Calculated properties

Task: estimate the PET-OMat-S (machine-learned potential) result for LiCaN (P42/mmc).
Answer: lowest optical phonon at the zone centre (negative if imaginary) 173.7 cm⁻¹, mean lattice thermal conductivity at 300 K 9.425 W/(m K), lattice thermal conductivity across the c axis at 300 K 10.33 W/(m K), lattice thermal conductivity along the c axis at 300 K 7.623 W/(m K) and mean lattice thermal conductivity at 300 K with a single isotope of each element 9.689 W/(m K)

Q: What does PET-OMAD-S (machine-learned potential) give for Ge3 Nb1 Si1 Ti1 (C2)?
A: The volume is 15.3 Å³ per atom.

Task: estimate the WC result for F6 Ni1 Pd1 (R-3) (strained +0.75% in shear between [0001] and [11-20]).
Answer: largest spin moment on one atom 1.563 μB, energy relative to the unstrained cell 0.108 meV/atom and shear stress 0.461 GPa

Q: What does DFT (r2SCAN) give for InGaAl2N4 (R-3m) (-2% uniaxial strain along [0001])?
A: The energy relative to the unstrained cell is 6.781 meV/atom and the uniaxial stress, positive in tension is -11.00 GPa.

Task: estimate the DFT-PBEsol result for CsCl-type CoSi (-0.5% [001] uniaxial strain).
Answer: lowest optical phonon at the zone centre (negative if imaginary) 280.2 cm⁻¹

Q: What does vdW-DF3-opt1 give for Zn4Se3Te (I-42m)?
A: The computed band gap is 1.04 eV.

Q: What does DFT-PBEsol give for As2 Au1 Ba1 Nb1 (I-4m2) (lattice fixed to that of BaNbNiAs2)?
A: The density of states within about 0.2 eV of the Fermi level is 0.896 states/eV per atom, the Drude plasma energy (mean over directions) is 2.274 eV, the Drude plasma energy (in the basal plane) is 2.356 eV, the Drude plasma energy (along c) is 2.099 eV, the resistivity times mean free path, ρλ (mean over directions) is 23.15 10⁻¹⁶ Ω m² and the resistivity times mean free path, ρλ (in the basal plane) is 21.34 10⁻¹⁶ Ω m².

Task: estimate the optB86b-vdW result for chalcopyrite ZnSnP2 (I-42d).
Answer: computed smallest direct gap 0.801 eV
Measurements on it find a band gap of 1.45 eV (298 K).